We ran B2GP-PLYP-D3(BJ)//ωB97X-D3(BJ) on the gas-phase negative-ion formation process FeI + e⁻ → I⁻ + Fe (remark: not checked against measurements; a ground state's spin is unsure) and found that its thermochemical threshold energy at 0 K is -0.80 eV. When the gas-phase dissociative electron attachment e⁻ + MoBr → Mo + Br⁻ is calculated with PBE0-D3(BJ)//ωB97X-D3(BJ) (remark: not checked against measurements), the thermochemical threshold energy at 0 K is -0.06 eV. When the gas-phase electron-impact dissociative ionization WO2(OH)2 + e⁻ → O⁺ + WO(OH)2 + 2e⁻ is calculated with B2GP-PLYP-D3(BJ)//ωB97X-D3(BJ) (remark: not checked against measurements), the thermochemical threshold energy at 0 K is 20.81 eV. We ran r2SCAN-D4//ωB97X-D3(BJ) on the gas-phase dissociative electron attachment e⁻ + GaCl(NEtMe) → GaCl⁻ + NEtMe (remark: not checked against measurements) and found that its thermochemical threshold energy at 0 K is 0.52 eV. We ran r2SCAN-D4//ωB97X-D3(BJ) on the gas-phase dissociative electron attachment e⁻ + Ge(CH2Ph)Cl3 → GeCl3⁻ + CH2Ph (remark: not checked against measurements) and found that its thermochemical threshold energy at 0 K is -1.19 eV. When the gas-phase ion-pair formation e⁻ + SiF(OMe) → SiF⁺ + OCH3⁻ + e⁻ is calculated with PBE0-D3(BJ)//ωB97X-D3(BJ) (remark: not checked against measurements), the thermochemical threshold energy at 0 K is 10.88 eV. We ran B2GP-PLYP-D3(BJ)//ωB97X-D3(BJ) on the gas-phase dissociative ionization e⁻ + GaH(OH) → GaH + OH⁺ + 2 e⁻ (remark: not checked against measurements) and found that its thermochemical threshold energy at 0 K is 15.90 eV. We ran B2GP-PLYP-D3(BJ)//ωB97X-D3(BJ) on the Cl⁻ + PbCl⁺ ion-pair channel of gas-phase PbCl2 under electron impact (remark: not checked against measurements) and found that its thermochemical threshold energy at 0 K is 7.26 eV.